Task: estimate the SOGGA11 result for tetragonal intermetallic Ce2Pt4ZnSn3 (P-4m2) ((110) in-plane biaxial strain of -2.25%).
Answer: near-Fermi-level density of states (DOS, window half-width ≈ 0.2 eV) 1.915 states/eV per atom, spin polarization around the Fermi energy 60.68 % and maximum spin magnetic moment on a single atom 0.679 μ_B

Q: What does DFT (PBEsol) give for Ru3Ir2Ni2 (R-3m) (+2% biaxial strain in the (10-10) plane, other dimensions held)?
A: The near-Fermi-level density of states (DOS, window half-width ≈ 0.2 eV) is 1.344 states/eV per atom, the E_strain is 22.95 meV atom⁻¹ and the average in-plane stress (σxx + σyy)/2 (tensile > 0) is 13.40 GPa.

Task: estimate the DFT (PBEsol) result for monoclinic AgCuSe2 (silver copper selenide) (P21/c).
Answer: near-Fermi-level density of states (DOS, window half-width ≈ 0.2 eV) 0.353 states/eV per atom

Task: estimate the DFT (r2SCAN) result for tetragonal Cd3SeTe2 (I4/mmm) (under 3 GPa).
Answer: near-Fermi-level density of states (DOS, window half-width ≈ 0.2 eV) 0.288 states/eV per atom

Task: estimate the DFT (r2SCAN) result for trigonal intermetallic CoAg2PdIn2 (P3m1).
Answer: near-Fermi-level density of states (DOS, window half-width ≈ 0.2 eV) 0.294 states/eV per atom, spin polarization around the Fermi energy -11.04 % and maximum spin magnetic moment on a single atom 1.878 μ_B

Task: estimate the DFT (PBEsol) result for Rh3Zn2Sb (P-3m1) (-0.8% uniaxial strain along [11-20]).
Answer: near-Fermi-level density of states (DOS, window half-width ≈ 0.2 eV) 0.456 states/eV per atom

Q: What does DFT (r2SCAN) give for Ru3Ir (Immm) (on the lattice of Fe3Ir)?
A: The near-Fermi-level density of states (DOS, window half-width ≈ 0.2 eV) is 1.551 states/eV per atom and the average vF is 3.564 10⁵ m/s.

Task: estimate the rMS-RPBEl result for rhombohedral Fe3CuSi4 (iron copper silicide) (R3).
Answer: near-Fermi-level density of states (DOS, window half-width ≈ 0.2 eV) 0.606 states/eV per atom, spin polarization around the Fermi energy -68.78 % and maximum spin magnetic moment on a single atom 0.449 μ_B

Q: What does DFT (r2SCAN) give for trigonal CeAg3As2 (cerium silver arsenide) (P-3m1)?
A: The near-Fermi-level density of states (DOS, window half-width ≈ 0.2 eV) is 1.530 states/eV per atom, the spin polarization around the Fermi energy is 94.89 % and the maximum spin magnetic moment on a single atom is 0.837 μ_B.

Q: What does vdW-DF-cx give for tetragonal intermetallic YCoGa5 (P4/mmm) ((001) in-plane biaxial strain of +1.5%)?
A: The near-Fermi-level density of states (DOS, window half-width ≈ 0.2 eV) is 0.287 states/eV per atom.

Task: estimate the HSEsol result for orthorhombic intermetallic NiCu2Al4 (Cmmm) (at the lattice parameters of IrCu2Al4).
Answer: near-Fermi-level density of states (DOS, window half-width ≈ 0.2 eV) 0.164 states/eV per atom, Voigt-Reuss-Hill Poisson ratio ν_VRH 0.204, polycrystalline longitudinal sound velocity 6.573 km/s, speed of sound (shear waves, polycrystal) 4.007 km/s and Debye temperature (elastic) 544.7 K

Task: estimate the AM05 result for tetragonal Sr2CuO2ClBr (I4mm).
Answer: near-Fermi-level density of states (DOS, window half-width ≈ 0.2 eV) 0.135 states/eV per atom

Q: What does PBEsol+SOC give for isoferroplatinum (FePt3) (remark: not the ground state)?
A: The near-Fermi-level density of states (DOS, window half-width ≈ 0.2 eV) is 1.149 states/eV per atom, the maximum spin magnetic moment on a single atom is 3.168 μ_B and the largest orbital moment magnitude on any atom is 0.078 μ_B.
Experiment gives FePt3 (Pm-3m) an ordered moment of 3.3 μB (Cu3Au type, for Fe, 0 K, saturation moment).

Q: What does DFT (LDA) give for cubic Nb (columbium) (Fd-3m)?
A: The near-Fermi-level density of states (DOS, window half-width ≈ 0.2 eV) is 0.951 states/eV per atom, the G_Hill is 48.49 GPa, the polycrystalline Young's modulus (Hill) is 134.0 GPa, the total energy with respect to the body-centered cubic phase is 190.4 meV atom⁻¹, the Voigt-Reuss-Hill Poisson ratio ν_VRH is 0.382 and the polycrystalline longitudinal sound velocity is 5.411 km/s.
Experiment gives Nb (Im-3m) a longitudinal speed of sound of 4.986 km/s (298 K, quasi-isotropic). Experiment gives Nb (bcc, Im-3m) a shear modulus of 37.5 GPa (polycrystal, 298 K, commercial purity), a Young's modulus of 100 GPa (293 K) and a Poisson's ratio of 0.397.

Q: What does v2-sregTM give for cubic intermetallic LiMg2La (Fm-3m)?
A: The near-Fermi-level density of states (DOS, window half-width ≈ 0.2 eV) is 0.618 states/eV per atom and the average vF is 3.425 10⁵ m/s.

Q: What does DFT (PBEsol) give for orthorhombic RuIrO4 (ruthenium iridium oxide) (Cmmm)?
A: The near-Fermi-level density of states (DOS, window half-width ≈ 0.2 eV) is 0.465 states/eV per atom.

Q: What does DFT (LDA) give for LaRu2GeSi (I4mm)?
A: The near-Fermi-level density of states (DOS, window half-width ≈ 0.2 eV) is 0.449 states/eV per atom.

Q: What does r2SCAN+D3(BJ) give for monoclinic ordered Hf0.5Ti0.5S0.5SeTe0.5 (Pm) (under +6.75% shear between [001] and [010]) (remark: doubtful: the cells may differ in a second way, such as a distortion that only some of them made, so their differences needn't come from the stated change)?
A: The near-Fermi-level density of states (DOS, window half-width ≈ 0.2 eV) is 0.072 states/eV per atom and the E_strain is 14.14 meV atom⁻¹.

Q: What does rev-vdW-DF2 give for HfTaSnS6 (P3m1) (on the lattice of HfTaSnSe6)?
A: The near-Fermi-level density of states (DOS, window half-width ≈ 0.2 eV) is 0.311 states/eV per atom.

Q: What does DFT (r2SCAN) give for hexagonal intermetallic U2Ta (P6/mmm)?
A: The near-Fermi-level density of states (DOS, window half-width ≈ 0.2 eV) is 1.370 states/eV per atom and the average vF is 2.250 10⁵ m/s.

Q: What does DFT (PBEsol) give for tetragonal intermetallic VAg3 (I4/mmm) (remark: not the ground state)?
A: The near-Fermi-level density of states (DOS, window half-width ≈ 0.2 eV) is 1.206 states/eV per atom, the average vF is 2.011 10⁵ m/s, the spin polarization around the Fermi energy is 55.95 %, the G_Hill is 41.56 GPa, the polycrystalline Young's modulus (Hill) is 111.3 GPa and the elastic tensor component C11 is 144.8 GPa.

Q: What does DFT (LDA) give for tetragonal intermetallic PtAgRu6 (P4/mmm)?
A: The near-Fermi-level density of states (DOS, window half-width ≈ 0.2 eV) is 1.286 states/eV per atom.

Q: What does DFT (PBEsol) give for PdAuSn (R3m)?
A: The near-Fermi-level density of states (DOS, window half-width ≈ 0.2 eV) is 0.399 states/eV per atom and the average vF is 8.903 10⁵ m/s.

Task: estimate the DFT (r2SCAN) result for Y2Pt5P2 (P4/mmm) (remark: doubtful).
Answer: near-Fermi-level density of states (DOS, window half-width ≈ 0.2 eV) 0.290 states/eV per atom

Task: estimate the AM05 result for PdGe (P63/mmc).
Answer: near-Fermi-level density of states (DOS, window half-width ≈ 0.2 eV) 0.409 states/eV per atom and average vF 8.153 10⁵ m/s

Q: What does hybrid DFT (HSE06) give for Mn4CoPtNi4 (P4/m) (+3% biaxial strain in the (001) plane) (remark: not the ground state)?
A: The near-Fermi-level density of states (DOS, window half-width ≈ 0.2 eV) is 0.291 states/eV per atom, the spin polarization around the Fermi energy is -22.87 % and the maximum spin magnetic moment on a single atom is 3.949 μ_B.

Task: estimate the DFT (PBEsol) result for hexagonal CrCoGe (chromium cobalt germanide) (P63/mmc).
Answer: near-Fermi-level density of states (DOS, window half-width ≈ 0.2 eV) 1.022 states/eV per atom, spin polarization around the Fermi energy 28.95 % and maximum spin magnetic moment on a single atom 1.628 μ_B

Task: estimate the OFR2 result for tetragonal PbIn2Se2Te2 (I-4m2) (remark: doubtful: the average over energy may be far from the value at the Fermi level itself, and can even change the other way).
Answer: near-Fermi-level density of states (DOS, window half-width ≈ 0.2 eV) 0.342 states/eV per atom

Q: What does BLYP give for cubic intermetallic TiAu3 (Pm-3m)?
A: The near-Fermi-level density of states (DOS, window half-width ≈ 0.2 eV) is 2.227 states/eV per atom, the average vF is 1.655 10⁵ m/s and the maximum spin magnetic moment on a single atom is 0.000 μ_B.

Task: estimate the r2SCAN+rVV10 result for ZrTaSnSe6 (Cm) (on the lattice of ZrTaSnS6).
Answer: near-Fermi-level density of states (DOS, window half-width ≈ 0.2 eV) 0.214 states/eV per atom, G_Hill 38.61 GPa, polycrystalline Young's modulus (Hill) 98.12 GPa and Voigt-Reuss-Hill Poisson ratio ν_VRH 0.271

Q: What does vdW-DF give for cubic intermetallic MnNbZn4 (F-43m)?
A: The near-Fermi-level density of states (DOS, window half-width ≈ 0.2 eV) is 0.577 states/eV per atom, the spin polarization around the Fermi energy is 45.32 % and the maximum spin magnetic moment on a single atom is 2.802 μ_B.

Q: What does MS1 give for MoTi2S4Se2 (P-3m1) (remark: doubtful)?
A: The near-Fermi-level density of states (DOS, window half-width ≈ 0.2 eV) is 0.315 states/eV per atom.